At the r²SCAN level, Ca5TaN5 (No. 57) shows a mean on site force constant (Ca) of 123 N/m, a mean on site force constant (Ta) of 650 N/m and a mean on site force constant (N) of 185 N/m.